Computed values

compound, space group, theory, result, observed
Ga3PSe3, R3m, r²SCAN+rVV10, formation energy -0.60 eV/atom, -
CuGa3P2Se2, P-4m2, hybrid DFT (HSE06), theoretical least direct gap 1.57 eV, -
CaBi2, C2/m, the RPA on two polymorphs (on r²SCAN's orbitals), energy above the other structure by the RPA 142 meV per atom, -
InTeBr, P21/c, r²SCAN+rVV10, bulk modulus 18 GPa, -
YCu4Zn2, I4/mmm, DFT (r2SCAN), density 7.79 g/cm³; energy above competing phases 21 meV/atom; cohesive energy 3.47 eV/atom; states at Fermi level 0.47 per eV per atom, -
Rb3AuGe4, Pmmn, hybrid DFT (HSE06), theoretical band gap 1.31 eV, -
InGa3O6, Cm, hybrid DFT (HSE06), theoretical band gap 3.72 eV, (In0.25Ga0.75)2O3 (alloy): band gap 4.55 eV (PLD film)
Sr2Mg16In, R3m, DFT (r2SCAN), theoretical band gap 0.00 eV, -
Sc3RhC4, C2/m, DFT (r2SCAN), density 5.12 g/cm³; energy above competing phases -28 meV/atom; cohesive energy 6.62 eV/atom; states at Fermi level 0.19 per eV per atom, -
La5AlTe4, I4/m, DFT (r2SCAN), phonon-limited resistivity at 300 K along the best direction in r2SCAN 32.94 μΩ cm, -
Ca2Au7Al3, P2/m, DFT (r2SCAN), phonon-limited resistivity at 300 K 31.6 μΩ cm, -
Bi4GeS7, P-3m1, "r²SCAN with the gap of HSE06, with independent particles", film's extinction coefficient k at 193 nm 1.88; film's refractive index n at 193 nm 0.93, -
Mn2Fe5Al, P4/mmm, time-dependent r²SCAN, main peak of electron energy loss by TDDFT 22.8 eV, -
NaLiHfO3, C2/c, DFT (r2SCAN), bulk modulus 110 GPa, -
VCrC (111) surface, P21212, DFT (r2SCAN), surface energy 2.64 J/m2, -
Ni3RhAl4, P4/mmm, DFT (r2SCAN), volume 12.1 Å³/atom, -